Compound	System	Theory	Remark	Lower limit of the common logarithm of the Mo(110)-to-SiO2 uptake-rate ratio at 250 °C	Upper estimate of log10 of the uptake rate on Mo(110) relative to SiO2 at 250 °C
bare Mo(110) versus amorphous SiO2 with 4.1 OH per nm²	initial uptake of MoCl5 after the inhibitor methanesulfonic acid (100 Pa; a layer with a one-molecule gap in each cell wherever it stays), precursor at 10 Pa	transition-state theory on optB88-vdW//r²SCAN+rVV10 (no better than guessing on published processes)	r2SCAN+rVV10 missed its lab check on sticking probabilities; first steps on ideal surfaces, not a film's selectivity; one patch of a glass that a learned potential made; the limits are for a further step that takes 1 s or no time; the slab has a lower form; this approach missed its lab check on selectivity; uptake on Mo(110) is rough	8.0	11.5